Formula; Method; Remark; Migration energy of the Ru–vacancy pair on Cu sites [eV]
Ru diffusion in bulk fcc Cu; DFT-r2SCAN; this method missed its lab check; 1.26